First-principles data

[r2SCAN meta-GGA] Zn2Sc3In5Sn2O18 (P3): calculated band gap = 2.85 eV
[r2SCAN+U] Rb2CoWTe2O12 (C2/m, #12) (remark: the crystal is unstable): energy to give off O2 = -1.31 eV per molecule
[r2SCAN meta-GGA] Nb3VCo2Ni2Sn4 (Cmm2, #35), H at an interstitial site (remark: in a cell of 12 atoms): binding energy of one added H atom = -0.53 eV, volume that one added H atom takes up = 3.8 Å³
[r2SCAN meta-GGA] TiWCo2Ge2 (I-42d, #122): formation energy = -0.39 eV/atom
[r2SCAN meta-GGA] Li8MgNi (P4/nmm, #129): volume = 18.8 Å³/atom
[r2SCAN meta-GGA] Y2Al25N27 (I-4m2): calculated band gap = 1.38 eV
[r2SCANh] Ag4O2N2S (Pna2_1, #33): calculated least direct gap = 1.75 eV, calculated band gap with spin-orbit coupling = 1.75 eV, density = 6.41 g/cm³, energy above competing phases = 403 meV/atom
[r2SCAN meta-GGA] NaBC (P-6m2, #187): shear modulus = 117 GPa, Young's modulus = 276 GPa
[DFT (PBEsol)] Lu2CuAl (P4/mmm, #123), (102) slab: work function = 3.65 eV
[r2SCAN meta-GGA] ZnBeTe2 (Pmn2_1, #31): calculated least direct gap = 2.23 eV
[r2SCAN+rVV10] BeGa2Se4 (I-4, #82): calculated least direct gap = 2.37 eV
[r2SCAN meta-GGA] Bi12PdTa2WO28 (P1, #1), (001) slab: surface energy = 0.59 J/m2
[r2SCAN meta-GGA] W7OsC8 (P-6m2, #187), neutral C vacancy, carbon-rich environment: formation energy = 2.39 eV
[HSE06 hybrid DFT] Mg2ScTaO6 (R3, #146): volume = 10.9 Å³/atom
[r2SCANh] Zn2ScTi2TaO10 (Pbcm, #57): volume = 12.0 Å³/atom
[r2SCAN+rVV10] KPb5ScO12 (Cm, #8): bulk modulus = 68 GPa
[r2SCAN+rVV10] Cs2NiAl4Si2 (P-3m1, #164): volume = 27.6 Å³/atom
[HSE06 hybrid DFT] KMg2ScO4 (P2/m, #10): calculated band gap = 5.87 eV
[r2SCAN+rVV10] Ba7Zn2In4Sn6Br2 (R3m, #160): net magnetic moment = 0.00 μB/atom
[r2SCAN meta-GGA] FeCo2Pt3 (Cmmm, #65): density = 15.45 g/cm³, energy above competing phases = 9 meV/atom, cohesive energy = 5.40 eV/atom, states at Fermi level = 0.63 per eV per atom
[r2SCAN meta-GGA] La4O5Te (I-4, #82), (130) slab (remark: may be polar): surface energy = 0.92 J/m2
[r2SCAN+U] Ba2CuWO6 (I4/mmm, #139): density = 7.61 g/cm³, energy above competing phases = 4 meV/atom
[r2SCAN meta-GGA] TlGdW2O8 (I-4) (remark: the magnetic order is undecided): net magnetic moment = 0.58 μB/atom
[r2SCAN meta-GGA] pyrite-type CuS2: shear modulus = 37 GPa, Young's modulus = 98 GPa